First-principles data

V2H (I4_1/amd), r2SCAN structure by PBEsol + Boltzmann transport with a constant mean free path (remark: the same calculation in r2SCAN missed its lab check) => nH(295 K) from the magnitude of the mean Hall coefficient 3.94 ×10²² cm⁻³, μ_Hall/ℓ (T = 295 K, MFP ℓ in nm) 2.08 cm² V⁻¹ s⁻¹
inverse perovskite La3InN, r2SCAN structure by r²SCAN + Boltzmann transport with a constant mean free path (remark: this method missed its lab check; without dispersion, so weakly bound layers or chains may lie too far apart) => nH(295 K) from the magnitude of the mean Hall coefficient 2.32 ×10²² cm⁻³, μ_Hall/ℓ (T = 295 K, MFP ℓ in nm) 1.09 cm² V⁻¹ s⁻¹
SrRu4Sb12 (Im-3), r2SCAN structure by r²SCAN with spin–orbit coupling + Boltzmann transport with a constant mean free path (remark: the same calculation in r2SCAN missed its lab check; may not be converged) => nH(295 K) from the magnitude of the mean Hall coefficient 9.45 ×10²² cm⁻³, μ_Hall/ℓ (T = 295 K, MFP ℓ in nm) 0.112 cm² V⁻¹ s⁻¹
NaTl (Cmcm), r2SCAN structure, axes c < b < a by LAK + Boltzmann transport with a constant mean free path (remark: the same calculation in r2SCAN missed its lab check; so anisotropic that a polycrystal's value can lie far from the mean) => nH(295 K) from the magnitude of the mean Hall coefficient 12.4 ×10²² cm⁻³, μ_Hall/ℓ (T = 295 K, MFP ℓ in nm) 0.299 cm² V⁻¹ s⁻¹
YAuIn (P-62m), r2SCAN structure by PBEsol + Boltzmann transport with a constant mean free path (remark: the same calculation in r2SCAN missed its lab check; so anisotropic that a polycrystal's value can lie far from the mean) => nH(295 K) from the magnitude of the mean Hall coefficient 0.381 ×10²² cm⁻³, μ_Hall/ℓ (T = 295 K, MFP ℓ in nm) 6.81 cm² V⁻¹ s⁻¹
NbIrSi (Pnma), r2SCAN structure, axes b < a < c by r²SCAN with spin–orbit coupling + Boltzmann transport with a constant mean free path (remark: the same calculation in r2SCAN missed its lab check) => nH(295 K) from the magnitude of the mean Hall coefficient 1.53 ×10²² cm⁻³, μ_Hall/ℓ (T = 295 K, MFP ℓ in nm) 0.799 cm² V⁻¹ s⁻¹
TaPt3 (Pmmn), r2SCAN structure, axes a < c < b by r²SCAN + Boltzmann transport with a constant mean free path (remark: this method missed its lab check; so anisotropic that a polycrystal's value can lie far from the mean) => nH(295 K) from the magnitude of the mean Hall coefficient 3.10 ×10²² cm⁻³, μ_Hall/ℓ (T = 295 K, MFP ℓ in nm) 1.27 cm² V⁻¹ s⁻¹
α-Hf, r2SCAN structure by HSE06 + Boltzmann transport with a constant mean free path (remark: the same calculation in r2SCAN missed its lab check) => nH(295 K) from the magnitude of the mean Hall coefficient 3.69 ×10²² cm⁻³, μ_Hall/ℓ (T = 295 K, MFP ℓ in nm) 1.14 cm² V⁻¹ s⁻¹
ScOs2 (P63/mmc), r2SCAN structure by r²SCAN + Boltzmann transport with a constant mean free path (remark: this method missed its lab check; so anisotropic that a polycrystal's value can lie far from the mean) => nH(295 K) from the magnitude of the mean Hall coefficient 5.49 ×10²² cm⁻³, μ_Hall/ℓ (T = 295 K, MFP ℓ in nm) 1.06 cm² V⁻¹ s⁻¹
Li7Sn2 (Cmmm), r2SCAN structure, axes c < a < b by r²SCAN with spin–orbit coupling + Boltzmann transport with a constant mean free path (remark: the same calculation in r2SCAN missed its lab check; so anisotropic that a polycrystal's value can lie far from the mean) => nH(295 K) from the magnitude of the mean Hall coefficient 0.633 ×10²² cm⁻³, μ_Hall/ℓ (T = 295 K, MFP ℓ in nm) 2.02 cm² V⁻¹ s⁻¹
Lu3Ni7B2 (P63/mmc), r2SCAN structure by PBEsol + Boltzmann transport with a constant mean free path (remark: the same calculation in r2SCAN missed its lab check) => nH(295 K) from the magnitude of the mean Hall coefficient 1.89 ×10²² cm⁻³, μ_Hall/ℓ (T = 295 K, MFP ℓ in nm) 1.79 cm² V⁻¹ s⁻¹
B20 ReSi, r2SCAN structure by r²SCAN with spin–orbit coupling + Boltzmann transport with a constant mean free path (remark: the same calculation in r2SCAN missed its lab check; the mean Hall coefficient's sign depends on the scattering that is assumed) => nH(295 K) from the magnitude of the mean Hall coefficient 23.6 ×10²² cm⁻³, μ_Hall/ℓ (T = 295 K, MFP ℓ in nm) 0.191 cm² V⁻¹ s⁻¹